DFT results

Calculations on SnPtSe4 (space group P2/m) with PBEsol yield a lowest zone-centre optic mode frequency (negative when imaginary) of 49.12 cm-1.
Calculations on La2PdZn2 (space group C2/m) with HISS yield an average volume per atom of 23.3 Å³/atom.
Calculations on ordered Zr0.25Ti0.75Se2 (space group R-3m) with r2SCAN+rVV10 (remark: doubtful: it includes the strain energy of another functional's geometry) yield a ΔH_f of -1.34 eV atom⁻¹.
With DD-RSH-CAM, we obtain for CsLiSnBr4Cl2 (space group C2) (-3% biaxial strain in the (001) plane, other dimensions held) a calculated band gap E_g of 5.29 eV.
Calculations on SrPd2SiAs (space group I4mm) (on the lattice of SrPd2SiP) with SevenNet-0 (machine-learned potential) yield a lowest zone-centre optic mode frequency (negative when imaginary) of 59.48 cm-1.
Calculations on ordered Al0.5Ga0.5N (space group R3m) (biaxially strained by +1.6% in the (0001) plane) with r2SCAN yield a lattice parameter a of 3.186 angstrom, a c of 30.55 angstrom, a density of 4.629 g/cm3, an average nearest-neighbor distance of 1.918 angstrom, a shortest N–neighbor distance in the first coordination shell of 1.886 angstrom and a longest center-to-vertex distance in the N coordination polyhedron of 1.962 angstrom.
Calculations on PbSn2S2Se (space group Cmc21) with PET-MAD-S 1.6 (machine-learned potential) yield a ΔH_f of -0.52 eV atom⁻¹.
With SevenNet-0 (machine-learned potential), we obtain for HfPd6Zn (space group P4/mmm) (+1.5% biaxial strain in the (001) plane) a total energy per atom referenced to zero strain of 2.849 meV per atom and a mean in-plane stress σ_∥ (positive = tensile) of 1.868 GPa.
With HSEsol+SOC, we obtain for Li3ReO4 (space group I-42m) (at 5 GPa) an average volume per atom of 9.8 Å³/atom.
Calculations on ordered Cd0.5Hg0.5S (space group R3m) (at p = 1.5 GPa) with PET-OMat-S (machine-learned potential) (remark: without LO-TO splitting) yield a highest phonon wavenumber at q = 0 (without LO–TO splitting) of 289 cm-1.
Calculations on Cu4ZrS4 (space group I-42m) (ε_biax = +1.6% in the (110) plane, all other strains zero) with r2SCAN+D3(BJ) yield a calculated E_g^dir of 1.978 eV.
With HSE06, we obtain for Sc3Zn2Ga (space group P-3m1) a lowest zone-centre optic mode frequency (negative when imaginary) of 106.5 cm-1.
Calculations on Ba2AuN (space group R3m) with r2SCAN yield an average volume per atom of 28.1 Å³/atom.
With PBEsol+U, we obtain for AlVO4 (space group F-43m) a lowest zone-centre optic mode frequency (negative when imaginary) of 10.68 cm-1, an average ε_∞ of 2.562, a directionally averaged long-wavelength refractive index of 1.601 and a birefringence Δn (n_e − n_o) of 0.000.
Calculations on LiCo2GaO4 (space group I-42m) with PBEsol (remark: without LO-TO splitting) yield a highest phonon wavenumber at q = 0 (without LO–TO splitting) of 601 cm-1.
With DD-PBE0+SOC, we obtain for CaSc2HfO6 (space group R-3) a calculated E_g^dir of 7.329 eV.